Simulation summary

hexagonal TlY₂CsSe₄ (space group No. 187), +1% [0001] uniaxial strain
functional: PET-MAD-S 1.6 (machine-learned potential)
mean atomic volume: 31.1 Å³ per atom

cubic AlYF₆ (space group No. 225)
functional: M06
computed energy gap: 8.88 eV

tetragonal InCuSiSe₄ (space group No. 82)
functional: MS0
enthalpy of formation: -0.42 eV atom⁻¹

tetragonal MnScAsO (space group No. 129), ε_biax = -0.5% in the (001) plane
functional: HSE
computed energy gap: 0.00 eV

trigonal potassium hexachloroplumbate(IV) (space group No. 164)
functional: HSE
theoretical density: 2.895 g/cc
average nearest-neighbour interatomic distance: 2.707 Å
length of lattice vector a: 7.216 Å
lattice parameter c: 6.336 Å
average distance from the K site to its 12 nearest neighbors: 3.707 Å

rhombohedral Co₃PtSi₄ (space group No. 146)
functional: PBEsol+DMFT
largest local d moment surviving at long times in the paramagnet: 0.095 μB
maximum instantaneous local moment of a d shell: 1.321 μB
quasiparticle mass enhancement 1/Z: 1.222

orthorhombic NiCo₅Pt₂Ge₄ (space group No. 42)
functional: PBEsol+DMFT
largest local d moment surviving at long times in the paramagnet: 0.649 μB
maximum instantaneous local moment of a d shell: 1.518 μB
quasiparticle mass enhancement 1/Z: 1.771

FrFeF6 (space group R-3), on the lattice of FrOsF6
functional: GGA-PBEsol
net magnetization: 0.38 μB per atom

tetragonal ordered BeSn₀.₅Ge₀.₅As₂ (space group No. 82), ε_biax = -1% in the (001) plane
functional: HSE
ε_⊥ (normal to the (001) plane): 0.729 %

MoSi2-type Pd₂Hf
functional: HSE
computed energy gap: 0.00 eV

Lu2NS (space group P63/mmc)
functional: GGA-PBEsol
near-Fermi-level density of states (DOS, window half-width ≈ 0.2 eV): 0.318 states/eV per atom
G_Hill: 102.1 GPa
VRH Young's modulus: 246.8 GPa
elastic constant C11: 259.2 GPa
elastic constant C12: 73.29 GPa
elastic constant C13: 81.55 GPa

rhombohedral GaZn₃La₄ (space group No. 166)
functional: vdW-DF3-opt2
mean atomic volume: 25.8 Å³ per atom

trigonal ordered Al₀.₂₅Ga₀.₇₅P (space group No. 156), [0001], [1-100] shear strain component = +1.8%
functional: GGA-PBEsol
computed energy gap: 1.31 eV

I3F (space group Cmc21)
functional: PET-MAD-S 1.6+D3(BJ) (machine-learned potential)
enthalpy of formation: -0.68 eV atom⁻¹

MgLu2GeO6 (space group R3), +1.2% biaxial strain in the (0001) plane
functional: r²SCAN
remark: without LO-TO splitting
top zone-centre optical mode: 673 cm^-1

monoclinic ordered In₀.₅Ga₀.₂₅Al₀.₂₅As₀.₇₅P₀.₂₅ (space group No. 8)
functional: r2SCAN+D3(BJ)
remark: doubtful: it includes the strain energy of another functional's geometry
ΔE_mix vs. Cm In₂GaAlAs₄ and Cm In₂GaAlP₄: 5.035 meV per atom